r2SCAN run on RuTi2C (P4/mmm, #123) finished: volume = 12.9 Å^3/atom
r2SCAN+D4 run on LuOAt (P2_1/c, #14) finished: formation energy per atom = -2.81 eV per atom
rev-vdW-DF2 run on AuRb2Cl6 (Cmmm, #65) finished: theoretical band gap Eg = 0.00 eV
r2SCAN run on PdCu2H2 (I4/mmm) finished: formation energy per atom = 0.07 eV per atom